DFT results

Q: What does r2SCAN+rVV10 give for a single Ru adatom on W(110) with Zr in a quarter of its top layer (remark: the added element's arrangement is assumed)?
A: The distance to the nearest W atom (at its lowest site) is 2.43 Å, the height above the clean surface's outermost atom (at its lowest site) is 1.47 Å, the Bader charge (at its lowest site) is -0.81 e and the magnitude of its Hirshfeld spin moment (at its lowest site) is 0.00 μB.

Q: What does LAK on r2SCAN geometries give for an O atom (bonded to 1 In and 2 Ga; 2.80 Å from the defect) at an O vacancy (charge 0; the missing O was bonded to 2 Ga and 1 Zn; nearest metals Ga at 1.6 Å, Ga at 1.6 Å, Zn at 2.0 Å, Zn at 3.8 Å and In at 3.8 Å) in glassy InGaZnO4 (remark: such values missed their lab check; a learned potential made the glass)?
A: The quadrupole coupling C_Q of ¹⁷O is 5.93 MHz.

Q: What does r2SCAN on r2SCAN+rVV10 geometries give for a C atom (in a molecule with no bond to the surface; bonded to 3 H and Si; one of 6 alike) of intact adsorbed SiMe3(NHSiMe3) on amorphous SiO2 bearing 4.1 OH groups per square nanometer (adsorbed at an areal density of 0.69/nm²) (remark: one small patch, and a learned potential made the glass; the surface is metastable, as it has a lower form)?
A: The Bader charge of C (ground state) is -0.79 e, the Bader charge of C (with the core hole, counting its charge) is -1.41 e, the adsorbate's gain of Bader electrons with the core hole (which overstates the charge transfer) is 0.04 and the range of the initial-state C 1s shifts over the like atoms (highest less lowest) is 0.29 eV.

Q: What does LAK on r2SCAN geometries give for an In atom (bonded to 5 O; 3.73 Å from the defect) at interstitial H (charge -1; as a hydroxyl; nearest metals In at 2.6 Å, In at 2.7 Å, Ga at 2.9 Å, Ga at 3.0 Å and Ga at 3.2 Å) in a-In-Ga-O (cation ratio In:Ga = 1:2) (remark: such values missed their lab check, which had only other elements; a learned potential made the glass; metals trap two of the electrons, and in HSE06 such forms are almost never as stable as charge +1; includes a lasting rearrangement of the glass)?
A: The quadrupole coupling C_Q of ¹¹⁵In is -160 MHz.